Calculations on an atomically thin sheet of 3R-MoSe₂ (R3m, #160) (2-layer slab) with SCAN (remark: doubtful) yield an ionization energy of 5.36 eV.
With optB86b-vdW, we obtain for a neutral interstitial H atom (Hᵢ) in Mo₃B₂ (P4/mbm, #127) (30-atom cell, B-rich growth conditions) (remark: doubtful: it includes the strain energy of another functional's geometry) a formation energy of 0.94 eV.
Calculations on the (100) surface of RhO2 (P42/mnm) (4.5 Å film) with DFT (PBEsol) yield a work function of 6.26 eV.
With PBE+D3(BJ), we obtain for an atomically thin sheet of GaIn₃TeSe₃ (Cm, #8) (1 monolayer) a calculated smallest direct gap of 1.349 eV.
Calculations on N incorporated on the C sublattice (NC) (site 1 of 2) in Si₂CGe (P3m1, #156) (1 out of 8) with PET-OMAD-S (machine-learned potential) yield a substitution energy of -0.13 eV.
Calculations on the (11-20) surface of SnGe2SeTe2 (P3m1) (6.3 Å film) with DFT (PBEsol) (remark: doubtful: it includes the strain energy of another functional's geometry) yield a surface energy of 0.47 J/m2.
Calculations on Al₂MnTe₄ (Fmm2, #42) with DFT (PBEsol) yield a largest spin moment on one atom of 4.099 μB.
With r2SCAN meta-GGA, we obtain for an atomically thin sheet of GeSe an electron affinity of 3.35 eV.
Calculations on an atomically thin sheet of SnSSe (P3m1, #156) (1 monolayer) with LAK yield a mean electron effective mass of 0.36 m_e.
Calculations on TiSn3O8 (R-3) with LAK (remark: doubtful: it includes the strain energy of another functional's geometry) yield an energy of mixing from SnO2 and TiO2 in the Pa-3 structure of 5.571 meV/atom.
With r2SCAN meta-GGA, we obtain for Ta substituting for Ti in TiNbSiGe (Cm) (1 in 8) a density of states within about 0.4 eV of the Fermi level of 0.476 states/eV per atom.
Calculations on AlSc₃N₄ (C2/m, #12) with DFT (PBE) yield a bulk modulus of 205 GPa.